Calculations on the band of the O-H stretch of weakly hydrogen-bonded OH bonded to Si (one mode per cell) at the reacting site after the step O-HfCl3* + H2Se → O-HfCl2(SeH)* + HCl (earlier: HfCl4 binds at O-H and loses Cl as HCl) on OH-terminated α-cristobalite SiO2(101) with 4.9 single Si-OH groups per nm² (supercell cross-section 1.6 nm²) with HSE06-D3(BJ) (remark: not checked against measurements; the product may have lower forms) yield an infrared intensity per cell for polarization perpendicular to the surface of 230 km/mol.
With rev-vdW-DF2, we obtain for the surface step HCOOH* + Cl* → HCOO* + HCl* on an Mo(321) slab carrying 7.2 preadsorbed Cl atoms per nm² (cell cross-section 1.11 nm^2) (remark: the barrier may be too high, as the path starts above the reactants' lowest state; the layer rearranges into a higher form than its reference, and a lower one may exist) an O-H bond length in the transition state (breaking bond) of 1.30 Å, a H-Cl bond length in the transition state (forming bond) of 1.48 Å, an absolute value of the transition-state imaginary frequency, frozen slab of 218 1/cm, a net charge on the adsorbate at the saddle point (Bader partitioning) of -0.67 e and a zero-point energy correction to the forward activation energy of -0.11 eV.
With DFT-PBEsol, we obtain for the band of the bend of OH bonded to two Hf (the higher in wavenumber of 2 such; 3 modes per cell) at the reacting site before the step N-H* + HfCl4 → N-HfCl3* + HCl on aminated monoclinic HfO2(001) with 3.8 bridging NH2 and 3.8 bridging OH per nm² (supercell cross-section 1.1 nm²) (remark: not checked against measurements; rough, from few k-points) an in-plane IR intensity per cell (x + y) of 420 km/mol.
Calculations on an O atom (bonded to 2 Ga and 1 Zn; 2.44 Å from the defect) at an O vacancy (charge +2; the missing O was bonded to 1 Ga and 3 Zn; nearest metals Ga at 2.1 Å, Zn at 2.2 Å, Zn at 2.3 Å, Zn at 2.4 Å and Zn at 3.7 Å) in amorphous Ga-Zn oxide (Ga:Zn = 1:1) with HSE06 on r2SCAN geometries (remark: such values missed their lab check; a learned potential made the glass) yield an oxygen-17 quadrupolar coupling C_Q of 4.83 MHz.
Calculations on an Ir_i center in gallium nitride (GaN) (charge +3, atom: Ga with 4 N at 1.81 to 2.10 Å and 1 Ir at 2.33 Å, 2.3 Å from the defect) with PBEsol ΔSCF on r2SCAN geometries (remark: such values missed their lab check, which had only other elements) yield a Ga 2p core-level binding energy shift from the defect-free crystal of 1.90 eV.
Calculations on the gas-phase dissociative ionization e⁻ + InCl2(hmds) → InCl(hmds)⁺ + Cl + 2 e⁻ (hmds: bis(trimethylsilyl)amido) with r2SCAN-D4//ωB97X-D3(BJ) (remark: not checked against measurements) yield a thermodynamic threshold (T = 0 K) of 10.47 eV.
Calculations on a Nb_Si center in 4H-silicon carbide (4H polytype, charge 0, spin 1/2, on the quasi-cubic site of Si, about C1 symmetry, nucleus: Nb with 4 C at 2.02 to 2.12 Å, part of the defect and with the most spin) with r2SCAN on HSE06 geometries (remark: not fully relaxed) yield an integrated spin magnetization in the atom's Voronoi volume of 0.666 electrons.
With rev-vdW-DF2, we obtain for CH3F* → CH3* + F* on Pt(111) a C-F bond length in the transition state (breaking bond) of 1.97 Å, an absolute value of the transition-state imaginary frequency, frozen slab of 592 1/cm, a net charge on the adsorbate at the saddle point (Bader partitioning) of -0.18 e and a zero-point energy correction to the forward activation energy of -0.11 eV.
Calculations on Pd on Ti's site in rutile TiO2 in P42/mnm (net spin 2 μB at charge +2 and 1 μB at charge +1) with HISS (remark: the same atoms are lower as another defect; depends on the cell's size; the host also self-traps holes; such values missed their lab check) yield a vertical absorption energy for exciting a valence band electron to the defect at charge +2 of 1.99 eV.
With r2SCAN-D4//ωB97X-D3(BJ), we obtain for the pre-reactive complex for the protonolysis reaction RuO(NH2)F3 + NH3 → RuO(NH2)2F2 + HF in the gas phase (spin multiplicity 1) (remark: not checked against measurements) a H_rel (298 K, separated reactants as zero) of -81.2 kJ mol⁻¹.
With HISS, we obtain for a H_i center in cadmium telluride (CdTe) (total spin moment of 1 μB in the 0 charge state and 0 μB in the -1 charge state) (remark: one charge is never the lowest (negative U); one vibration describes it poorly; from an extrapolated curve; such barriers missed their lab check, and real ones can be far lower) a Marcus electron-capture barrier, q = 0 of 0.04 eV, a classical hole trapping barrier from configuration-coordinate potential energy curves, defect charge -1 before capture of 0.05 eV and a hole capture barrier from Marcus theory (initial charge state -1) of 0.01 eV.
Calculations on the removal of one surface atom as WF4(g) on initially clean W(100) after adsorption of 30.0 F atoms per nm² (0.80 nm^2 surface supercell) with r2SCAN+rVV10 (remark: not checked against measurements; a rebuilt layer, which a real surface needn't reach; an upper bound; r2SCAN+rVV10's magnetism here may be an artefact) yield an E_removal (easiest site found, any ligands from the surface) of 3.98 eV.
Calculations on interstitial hydrogen in amorphous indium tungsten oxide (In:W = 14:1) (charge state q = +1, hydroxyl with r(O–In) = 2.13, 2.20 Å and r(H···O) = 1.96 Å to the next O) with DFT-r2SCAN (remark: a learned potential made the glass; this method's wavenumbers just missed their lab check) yield an O-H stretching frequency in the harmonic approximation of 3484 1/cm, a R_O-H of 0.979 Å and a QB(H) of 0.59 e.
With DD-PBE0 on HSE06 geometries, we obtain for Mo on In's site next to a vacancy of In in bixbyite In2O3 in Ia-3 (charge +1, spin 1/2, on the In site with 6 O at a mean 2.18 Å and the In site with 6 O at a mean 2.19 Å, about C1 symmetry, nucleus: In with 6 O at 2.11 to 2.22 Å, 2.16 Å from the atom with the most spin) (remark: this charge is never the stable one) a NQCC of ¹¹⁵In of -107 MHz and an integrated spin magnetization in the atom's Voronoi volume of -0.006 electrons.
With DFT-r2SCAN, we obtain for a Zn atom (bonded to 4 O; 3.00 Å from the defect) (the higher in coupling of 2 such) at interstitial H (charge -1; as a hydroxyl; nearest metals In at 2.5 Å, In at 2.5 Å, Zn at 2.9 Å, In at 2.9 Å and Zn at 3.0 Å) in a-InGaZnO (In:Ga:Zn = 2:1:3) (remark: such values missed their lab check; a learned potential made the glass; metals trap two of the electrons, and in HSE06 such forms are almost never as stable as charge +1; includes a lasting rearrangement of the glass) a ⁶⁷Zn quadrupole coupling C_Q (eQV_zz/h) of 27.5 MHz and an EFG asymmetry parameter η of 0.61.
Calculations on the (N_O–V_Al) defect complex in theta-alumina in C2/m, no. 12 (charge 0, spin 1, on the Al site with 4 O at a mean 1.77 Å and the O site with 3 Al at a mean 1.83 Å, about Cs symmetry, nucleus: O with 4 Al at 1.84 to 1.99 Å, 2.55 Å from the atom with the most spin, mean of 2 alike) with r2SCAN on HSE06 geometries (remark: in a test radical the isotropic part was over 25% off the all-electron value) yield an isotropic hyperfine interaction with the oxygen-17 nucleus of -5.03 MHz and a ¹⁷O dipolar hyperfine coupling T (A∥ = a_iso + 2T) of -2.03 MHz.